First-principles data

- Pb2SeTe (P4/mmm), Cl substituting for Se (site 1 of 2), 1 in 6: r²SCAN lattice parameter a 4.522 Å, unit-cell parameter c 19.02 Å, average bond length at the dopant site (6 nearest neighbors) 3.184 Å, atomic volume change ΔΩ/Ω0 0.407 %